Calculated properties

Formula, Space group, Case, Theory, Remark, Result
amorphous Ga2O3 (a-Ga2O3), -, "O atom (bonded to 3 Ga at 1.82 to 1.95 Å), defect-free, quenched sample 6", r2SCAN with semicore states, such values missed their lab check; a learned potential made the glass, quadrupole coupling C_Q of ¹⁷O 4.65 MHz
oxygen interstitial near the interface between monoclinic HfO2(001) and amorphous SiO2, -, "0.1 Å into the amorphous SiO2 from interface 2, bonded to 2 Si at charge 0, bonded to 2 Si at charge -2", TASK, one site in one model; one charge is only metastable; includes a wider rearrangement of the stack; the defect moves or rebonds away from this site; its depth differs with its charge; the same calculation in HSE06 missed its lab check, transition level above valence band of monoclinic HfO2 (-1/-2) -0.41 eV
AlN, P63mc, "Se on N's site at the threading mixed (a+c) dislocation, Burgers vector 1/3⟨11-23⟩, line along [0001], glide plane (1-100), lowest core structure found, one defect per 10.0 Å of line", HSE06 on r2SCAN geometries, not checked against measurements, "most stable charge state (at the core, Fermi level at mid-gap) 0.00 e; most stable charge state (in the bulk, Fermi level at mid-gap) 1 e; transition level above the bulk valence band (+2/+1, at the core) 1.39 eV; transition level above the bulk valence band (+1/0, at the core) 2.60 eV; transition level above the bulk valence band (0/-1, at the core) 3.20 eV; transition level above the bulk valence band (+1/0, in the bulk) 5.23 eV"
amorphous In-Ga-Zn oxide (In:Ga:Zn = 1:3:2), -, "O atom (bonded to 2 Ga and 1 Zn at 1.85 to 2.04 Å), defect-free, quenched sample 6", r2SCAN with semicore states, such values missed their lab check; a learned potential made the glass, quadrupole coupling C_Q of ¹⁷O 5.67 MHz
CH2OH(ads) on Ru(0001) (1.9 CH3C5H4/nm² preadsorbed), -, 1.59 nm² cell, optB88-vdW//rev-vdW-DF2, the same calculation in rev-vdW-DF2 missed its lab check on clean surfaces, "formation energy (against CH4(g), H2O(g) and H2(g)) 0.84 eV"
CoCl adsorbed on Co/Si-terminated CoSi(100) precovered with 6.8 CH3 per nm², -, 1.17 nm² cell, rev-vdW-DF2, "the layer rearranges into a higher form than its reference, and a lower one may exist", net Bader charge on the adsorbate -0.44 e; work function change on adsorption 0.11 eV; highest harmonic wavenumber of the adsorbate 336 cm-1
amorphous gallium-zinc oxide (1:2 Ga:Zn), -, "Zn atom (bonded to 3 O and 1 H; to 4 O without the defect; 1.62 Å from the defect) at interstitial H (charge -1; as H on metal; nearest metals Zn at 1.6 Å, Zn at 1.6 Å, Ga at 3.0 Å, Zn at 3.5 Å and Zn at 3.6 Å)", r²SCAN, "not checked against measurements; a learned potential made the glass; usually not the lowest form at this charge; includes a lasting rearrangement of the glass; without the cell's charged background, about 0.2 eV higher per unit of positive charge; with the core hole its sign may differ", initial-state Zn 1s binding-energy shift (relative to its element's mean in the defect-free film) 0.70 eV; initial-state Zn 1s binding-energy shift (relative to the same atom without the defect) 0.73 eV
alpha-aluminum oxide, -, "C atom occupying an Al lattice site complexed with a Mg atom occupying an Al lattice site (C(Al)–Mg(Al)), charge -1, spin 1/2, about C1 symmetry, nucleus: O with 1 C at 1.37 Å, 1 Mg at 2.01 Å and 2 Al at 2.08 to 2.12 Å, 1.37 Å from the atom with the most spin", r2SCAN on HSE06 geometries, in a test radical the isotropic part was over 25% off the all-electron value, isotropic ¹⁷O hyperfine coupling a -32.2 MHz; axial ¹⁷O hyperfine coupling b (A∥ = a + 2b) -12.3 MHz
clean (-111) face of HfO2 in the monoclinic phase, -, "C atom (in C2H6ClSi; bonded to 3 H and Si; one of 2 alike) of reacted SiMe2Cl2 (split into C2H6ClSi (on Hf and O) and Cl (on Hf)), coverage 0.76 per nm²", r2SCAN on r2SCAN+rVV10 geometries, other products may be lower, "Bader charge of C (ground state) -0.79 e; Bader charge of C (with the core hole, counting its charge) -1.44 e; adsorbate's gain of Bader electrons with the core hole (which overstates the charge transfer) 0.13; range of the initial-state C 1s shifts over the like atoms (highest less lowest) 0.11 eV"
monoclinic β-Ga2O3 (C2/m) with 2.78% of the O atoms replaced by Br (1.6×10²¹ cm⁻³), -, "periodic array of neutral dopants, site beside 3 Ga (1 of them tetrahedral), at the undoped r2SCAN lattice, no spin-orbit coupling", TASK on r2SCAN geometries, not checked against measurements, spectral weight of the second-lowest level into which the valence band edge splits 8 %
transition state of the gas-phase ligand exchange Ti(N(CH3)2)3Cp + Al(CH3)3 → Ti(N(CH3)2)2(CH3)Cp + Al(N(CH3)2)(CH3)2, -, singlet path, ωB97X-D3(BJ), -, magnitude of the imaginary frequency 41 cm-1; total Hirshfeld charge on the first reactant's atoms 0.18 e
clean (110) facet of GaAs, -, "etch step *AsH2 + *AsH → *As + AsH3(g) (AsH3 forming from AsH2 and a neighbouring AsH; once the site has reacted with 3 HCl), 1.35 nm² cell", r2SCAN+rVV10, not checked against measurements; other bonds change too; the initial surface may have a lower form, "reaction energy (to the separated products, at the best site found) 0.74 eV"
gallium(III) phosphide, -, "Li atom occupying a Ga lattice site (Li(Ga)), charge -1, spin 1/2, about C3v symmetry, nucleus: Ga with 4 P at 2.31 to 2.38 Å, 4.6 Å from the atom with the most spin, mean of 6 alike", DD-PBE0 on HSE06 geometries, -, net spin on the atom (in its Voronoi cell) 0.000 electrons
amorphous phase of In-Ga-Zn-O with 3:2:1 cation stoichiometry, -, "O atom (bonded to 2 In and 1 Ga; 3.44 Å from the defect) at an O vacancy (charge 0; the missing O was bonded to 1 In, 1 Ga and 1 Zn; nearest metals In at 1.8 Å, Ga at 2.5 Å, Zn at 2.6 Å, Zn at 2.7 Å and In at 3.3 Å)", r²SCAN, not checked against measurements; a learned potential made the glass; it may ionize in a larger cell; with the core hole its sign may differ, initial-state O 1s binding-energy shift (relative to its element's mean in the defect-free film) 0.07 eV; initial-state O 1s binding-energy shift (relative to the same atom without the defect) 0.05 eV
amorphous phase of In-Ga-Zn-O with 1:4:1 cation stoichiometry, -, "Ga atom (neighbours O at 1.91, 1.96 and 1.96 Å; H at 1.67 Å; nearest metal Ga at 2.64 Å; 1.67 Å from the defect) at an O vacancy with one H 2.2 Å away (charge 0; as H on metal; the missing O was bonded to 3 Ga; the metals nearest to the vacant site are Ga at 1.6 Å, Ga at 1.7 Å, Ga at 2.4 Å, Ga at 3.7 Å and Ga at 3.7 Å)", HSE06 on r2SCAN geometries, not checked against measurements; a learned potential made the glass; this method's Ga and In couplings were 30 to 70% too small in two measured radicals; the isotropic part lacks core polarization; this form is never the stable one in HSE06, isotropic ⁶⁹Ga hyperfine coupling -172 MHz; principal ⁶⁹Ga hyperfine value (smallest in size) -55.0 MHz; principal ⁶⁹Ga hyperfine value (middle in size) -229 MHz; principal ⁶⁹Ga hyperfine value (largest in size) -231 MHz
gaseous InCl3(AsH3), -, name: (arsine)trichloroindium, binary-encounter-Bethe (BEB) theory on G0W0 levels//ωB97X-D3(BJ), not checked against measurements, total electron-impact ionization cross section at 12 eV 0.443 Å²; total electron-impact ionization cross section at 15 eV 3.15 Å²; total electron-impact ionization cross section at 20 eV 7.96 Å²; total electron-impact ionization cross section at 30 eV 14.0 Å²; total electron-impact ionization cross section at 50 eV 18.6 Å²; total electron-impact ionization cross section at 70 eV 19.3 Å²